Calculated properties

Formula	Space group	System	Theory	Remark	Result	expt.
WNBr	P-6m2	-	LDA	-	DOS near EF (about ±0.2 eV) 0.693 states/eV per atom	-
Ruddlesden-Popper La2CoO4	No. 139	+2% uniaxial strain along [100]	PW91	-	DOS near EF (about ±0.2 eV) 0.433 states/eV per atom; electron spin polarization in an energy window around EF -65.65 %; maximum atom-resolved spin moment 1.853 μ_B	unstrained La2CoO4 (phase not stated): ordered moment 2.9 μB (single crystal, for Co, same in both magnetic phases, not corrected for zero-point reduction, neutron diffraction)
IrSi2	No. 225	+2.4% uniaxial strain along [001], other dimensions held	GGA-PBEsol	-	DOS near EF (about ±0.2 eV) 0.355 states/eV per atom; average vF 7.857 10⁵ m/s; strain energy 5.166 meV per atom; axial stress under uniaxial loading (tensile positive) 4.703 GPa	-
Co2Pd2SiGe	P3m1	on the lattice of Co2Ni2SiGe	GGA-PBE	-	DOS near EF (about ±0.2 eV) 0.644 states/eV per atom	-
Au2Cu2In3Sn	No. 25	-	GGA-PBEsol	-	DOS near EF (about ±0.2 eV) 0.329 states/eV per atom	-
YAgMg	No. 189	-	GGA-PBEsol	-	DOS near EF (about ±0.2 eV) 0.963 states/eV per atom; Voigt–Reuss–Hill shear modulus 17.03 GPa; E_VRH 46.41 GPa; C11 78.09 GPa; C12 52.77 GPa; C13 42.63 GPa	-
CuSnO2	No. 99	-1.5% biaxial strain in the (001) plane	LDA	doubtful	DOS near EF (about ±0.2 eV) 0.318 states/eV per atom; average vF 4.151 10⁵ m/s	-
AuSe2	Pnnm	on the lattice of CuSe2	r²SCAN	-	DOS near EF (about ±0.2 eV) 0.385 states/eV per atom	-